[HSE06] wurtzite Al0.83Sc0.17N with In on 4.17% of the cation sites, stress-free, one quasi-random Al38Sc8In2N48 cell: static k value perpendicular to the c-axis at fixed strain = 8.66, εzz (static, z ∥ c) at constant strain = 10.81
[ωB97M-V//ωB97X-D3(BJ)] protonolysis reaction SiH3N(CH3)2(g) + HCl(g) → SiH2ClN(CH3)2(g) + H2(g): Eckart tunneling coefficient of the highest-lying transition state at 100 °C = 1.4, Eckart tunneling coefficient of the highest-lying transition state at 200 °C = 1.2, Eckart tunneling coefficient of the highest-lying transition state at 300 °C = 1.1, Eckart tunneling coefficient of the highest-lying transition state at 400 °C = 1.1
[HSE06 + transition-state theory with a kT/h prefactor] host O atom near the interface of a-SiO2 on a-InGaZnO4, 3.0 Å into the amorphous SiO2 from interface 2, total charge +1, reaction: O-H → H on another O, sought towards the channel's middle (remark: one path at one site in one model; not checked against measurements): log10 kr (s⁻¹, ZPE-corrected, T = 125 °C) = 10.6, log10 kr (s⁻¹, ZPE-corrected, T = 400 °C) = 11.8
[PBEsol ΔSCF on HSE06 geometries] (001)Si/SiO2 structure (model no. 2), O atom (bonded to 2 Si at 1.61 to 1.65 Å with an angle of 137°; 2.3 Å from the defect's centre; 0.3 Å into the amorphous SiO2 from the interface) at an O vacancy with added H (charge -1; 1.1 Å into the Si from the interface) in a stack (remark: atoms' shifts narrowly missed their lab check; one small model of the interface; the passivant doesn't stay bonded at the defect): oxygen 1s binding energy minus its average over the interior of the amorphous SiO2 lacking the defect = -1.21 eV, O 1s binding energy shift due to initial-state effects, relative to the line averaged over the interior of the amorphous SiO2 before the defect is introduced = -0.26 eV, O 1s binding energy shift arising from final-state effects, relative to the average line inside the amorphous SiO2 in the absence of the defect = -0.95 eV
[PBEsol ΔSCF on r2SCAN+rVV10 geometries] clean monoclinic ZrO2(-111) surface, surface Zr atom (bonded to 6 O, and to N of the adsorbate; 1.3 Å below the adsorbate-free surface's top heavy atom; one of 2 alike) beside reacted SiMe3(NHSiMe3) (split into C3H9Si (on O) and C3H10NSi (on Zr)), adsorbed at a surface density of 0.75 × 10¹⁴ per cm² (remark: its lab check passed, but had no case like this; other products may be lower; less sure for a transition metal in a compound): ΔEB(Zr 3d5/2) relative to the substrate line = -0.06 eV
[r2SCAN] anatase TiO2 (I41/amd), vanadium (V, which isn't a vacancy) on Ti's site, in its lowest form at each charge (remark: the supercell may bias an open shell's anisotropy; not checked against measurements): biaxial strain coefficient of the formation energy ((001) plane, tensile strain positive) in charge state -1, Fermi energy at the valence-band maximum = -89 meV/%, dE_f/dε for uniaxial stress ∥ [100] (ε > 0 in tension, q = -1, EF = E_VBM, min. over orientations) = -59 meV/%, max ∂E_form/∂ε for [100] uniaxial stress, tension positive, maximum taken over orientations, charge state q = -1, εF = VBM = -13 meV/%
[r2SCAN+rVV10] amorphous SiOCN containing 11 atomic percent hydrogen (modeled as Si40O40N18C10H14), reaction Si-C + H2 → Si-H + H-C of one molecule with one Si-C bond, for cleavage of one typical 1.84 Å bond between the Si under attack (bound to 1 O, 2 N, 1 C) and the departing C (bound to 2 H, 2 Si, at 106°, 113° and 114° to that bond) (remark: this method missed its lab check on reaction energies; the glass is a bond-switching model): energy of reaction from the separated gas molecule and glass, negative when energetically favored = 1.63 eV
[transition-state theory on HSE06-D3(BJ)//r2SCAN+rVV10 with a CCSD(T) cluster correction] OH-terminated SiO2(101) (α-cristobalite, single silanols, 4.9 OH nm⁻²), etch step (*O)3Si(OCH3) + H2O(g) → (*O)3Si(OH) + CH3OH(g) (H2O replacing OCH3), simulation box with 1.63 nm² in-plane area (remark: r2SCAN+rVV10 missed its lab check on barriers): log₁₀ of the barrier-crossing rate (s⁻¹ per free site) from the gas phase at 25 °C and 1 Torr = -16.7, log₁₀ of the barrier-crossing rate (s⁻¹ per free site) from the gas phase at 250 °C and 1 Torr = -8.9, log₁₀ of the barrier-crossing rate (s⁻¹ per free site) from the gas phase at 600 °C and 1 Torr = -4.6, log10(k/s⁻¹) for barrier crossing from the adsorbed state at 25 °C = -16.2, log10(k/s⁻¹) for barrier crossing from the adsorbed state at 250 °C = -4.0, log10(k/s⁻¹) for barrier crossing from the adsorbed state at 600 °C = 2.4
[ωB97M-V//ωB97X-D3(BJ)] gaseous LaCl2I, name: dichloroiodolanthanum (remark: not checked against measurements): adiabatic ionisation energy = 9.07 eV, AEA = 1.57 eV
[r2SCAN+rVV10] clean Si(001)-2×1, band of the wag of SiH2 bonded to C and Ge (mixed with the rock of CH3 bonded to Si; one mode per cell) at the reacting site after the step SiH3CH3(g) → SiH2CH3* + H* (at neighbouring atoms of two dimers in one row (bare Si and bare Ge)), 2.4 nm² cell (remark: the product may have lower forms): participation of the named motion in the band = 45 %
[HSE06 ΔSCF on r2SCAN+rVV10 geometries] hydroxylated m-HfO2(-111) with terminal and bridging OH coverages of 2.3 and 2.3 nm⁻², surface Hf atom (bonded to 6 O, and to F of the adsorbate; 1.9 Å below the adsorbate-free surface's top heavy atom) beside intact adsorbed CF4, adsorbed at a surface density of 0.76 × 10¹⁴ per cm² (remark: its lab check passed, but had no case like this; its calibration, in a metal, may not carry over; less sure for a transition metal in a compound): Hf 4f7/2 BE (vs. E_vac of the adsorbate-free surface, one-point calibration to experiment) = 21.54 eV
[ωB97M-V//ωB97X-D3(BJ)] the gas-phase dissociation Hnacnac⁺ → CH3NHCCHC(CH3)NCH3 + CH3⁺, parent molecule: N,N'-dimethyl-2,4-pentanediimine (enamine) (remark: not checked against measurements): dissociation energy D_0 = 7.19 eV
[r2SCAN on HSE06 geometries] ZnO, Co replacing Zn, charge +1, spin 2, about Cs symmetry, nucleus: Co with 4 O at 1.86 to 1.89 Å, part of the defect and with the most spin (remark: transition-metal guests' couplings missed their lab check; the orbital term is left out, and may be large; in a test radical the isotropic part was over 25% off the all-electron value): ⁵⁹Co isotropic hyperfine parameter a = -128 MHz, anisotropic ⁵⁹Co hyperfine parameter b (A∥ = a + 2b) = 39.4 MHz
[r2SCAN+rVV10] α-AlF3(01-12) with one added AlF3 unit, ligand transfer F* + AlCl(CH3)2 → CH3* + AlFCl(CH3), which hands CH3 to the added Al atom (originally bonded to 5 F; already with 2 CH3 in place of as many F), 1.92 nm² cell: ZPE correction to the activation energy from the adsorbed state = -0.01 eV, zero-point correction to the apparent activation barrier, measured from the separated reactants = 0.03 eV, zero-point correction to the adsorption energy before reaction = 0.04 eV
[LDA + Kubo-Greenwood on PBEsol geometries] amorphous Cu65C35, melt-quenched, atoms at rest (remark: the same calculation in r2SCAN missed its lab check on glasses; the cells have too few levels near the Fermi level for a sure extrapolation; the true value may be far higher, owing to localization; some light atoms bonded to each other; not fully relaxed; a learned potential made the glass): ρ_res = 322 μΩ cm
[r2SCAN + SOC] orthorhombic K6ZnBi5 (Pmmn), crystal structure from r2SCAN, cell edges a, c, b in order of increasing length (remark: without dispersion, so weakly bound layers or chains may lie too far apart; its Fermi surface is small, so slight doping could change this greatly): ballistic conductance per unit area across the (001) plane = 0.00584 ×10¹⁵ S/m², ballistic conductance per unit area across the (100) plane = 0.0895 ×10¹⁵ S/m², ballistic conductance per unit area across the (010) plane = 0.00691 ×10¹⁵ S/m², ballistic conductance per unit area across the (110) plane = 0.0843 ×10¹⁵ S/m², ballistic conductance per unit area across the (101) plane = 0.0808 ×10¹⁵ S/m², ballistic conductance per unit area across the (011) plane = 0.00630 ×10¹⁵ S/m²
[r2SCAN] Ti42C17N41, amorphous phase, spin-degenerate calculation (remark: a learned potential made the glass): ⟨q_Bader(C)⟩ = -0.75 e, ⟨q_Bader(N)⟩ = -1.59 e, ⟨q_Bader(Ti)⟩ = 1.89 e
[ωB97M-V//r2SCAN+rVV10] amorphous Si3N4 with 4.3×10¹⁴ cm⁻² NH2 and 4.3×10¹⁴ cm⁻² NH, reaction [CH3O3S]* + MoO2Cl2 → Cl* + [CH3O3S]MoO2Cl at a full inhibitor layer of methanesulfonic acid (bound by MeSO3H + NH2* → CH3SO3* + NH3; 3.4 per nm²), 1.16 nm² of surface per supercell (remark: not checked against measurements; its edge-sharing tetrahedra may be unusually reactive; one patch of a glass that a learned potential made; the slab has a lower form): reaction energy from the separated reactants to the adsorbed products = -0.12 eV, ΔEr for non-interacting reactants going to non-interacting products = 0.85 eV
[r2SCAN+rVV10//rev-vdW-DF2] transfer of one hydrogen atom from Si3H8* to the surface, leaving SiH3SiH2SiH2*, on Ni/Si-terminated NiSi(111) with Si preadsorbed at an areal density of 2.6 nm⁻², slab area 1.16 × 10⁻¹⁴ cm² per cell (remark: not checked against measurements): ΔrE for separately adsorbed species = -0.97 eV
[DD-PBE0] H_i in a-In-Zn-O (In:Zn = 5:1), averaged over sites (remark: a learned potential made the glass; not checked against measurements; in r2SCAN it would probably ionise first at some sites; a larger cell would probably lower r2SCAN's barrier at some sites): smallest activation energy for an elementary H jump between metal cations, charge state -1 = 0.83 eV
[rev-vdW-DF2] decomposition of adsorbed PH to H and P adatoms over Ru/Si-terminated RuSi(110) (CsCl prototype) (remark: this method missed its lab check): energy barrier for the surface reaction from the adsorbed initial state = 0.01 eV
[HSE06 on r2SCAN geometries] amorphous InGaZnO4 (cooled at 270 K/ps), O atom (bonded to 3 In and 1 Zn; 3.39 Å from the defect) at interstitial H (charge -1; as a hydroxyl; nearest metals Ga at 2.5 Å, Zn at 2.6 Å, Zn at 2.7 Å, In at 2.7 Å and Zn at 2.8 Å) (remark: such values missed their lab check; a learned potential made the glass; it may ionize in a larger cell; metals trap two of the electrons, and in HSE06 such forms are almost never as stable as charge +1; includes a lasting rearrangement of the glass): electric quadrupole coupling constant C_Q of the O-17 nucleus = 2.80 MHz
[r2SCAN + SOC] tetragonal LaIr4B4 (P42/n), at the r2SCAN equilibrium geometry: average Fermi velocity = 3.29 ×10⁵ m/s
[LAK on r2SCAN geometries] amorphous oxide with a metal composition of In:Ga:Zn = 1:1:2, H atom (neighbours Zn at 1.69 Å (which has 3 O), Zn at 1.74 Å (4 O), In at 2.42 Å (4 O); nearest O at 2.71 and 2.74 Å) at an O vacancy holding one H (charge 0; as H on metal; the missing O was bonded to 1 In and 3 Zn; nearest metals Zn at 1.7 Å, In at 1.9 Å, Zn at 2.1 Å, Zn at 2.6 Å and Zn at 3.5 Å) (remark: a learned potential made the glass; it may ionize in a larger cell; this form is never the stable one in HSE06): s contribution to the local spin moment in the PAW sphere = 0.027 electrons